| Crystal | Space group | Theory | Result |
|---|---|---|---|
| FeMnN2 | I-42d | r2SCAN | permittivity at 633 nm (ε1) 6.6; permittivity at 633 nm (ε2) 14 |
| PtLaCa2 | Cmcm | r2SCAN | electrons per atom (filled shells, La 5d) 2.5; band centre from the Fermi level (filled shells, La 5d) -1.62 eV; electrons per atom (filled shells, La 4f) 0.1; band centre from the Fermi level (filled shells, La 4f) -2.46 eV; electrons per atom (filled shells, Pt 5d) 9.2; band centre from the Fermi level (filled shells, Pt 5d) -3.49 eV |
| U2NpO6 | P-3m1 | r²SCAN+U | volume 13.6 Å³/atom |
| PuAgNaCl5 | C2/c | r²SCAN+rVV10 | energy of formation -1.87 eV/atom |
| Ni7Si2P5 | Pbcn | r2SCAN | calculated band gap 0.00 eV |
| YbCaCs2P2 | P-4m2 | r²SCAN+rVV10 | mean Bader charge (Cs) 0.66 e; mean Bader charge (Ca) 1.38 e; mean Bader charge (Yb) 1.34 e; mean Bader charge (P) -2.02 e |
| SrEuH2Br2 | P4mm | r2SCAN | mean Bader basin volume (Sr) 18.5 Å³; mean Bader basin volume (Eu) 20.3 Å³; mean Bader basin volume (H) 11.0 Å³; mean Bader basin volume (Br) 33.4 Å³ |
| GaTh5Se4 | I4/m | r²SCAN+rVV10 | volume 26.6 Å³/atom |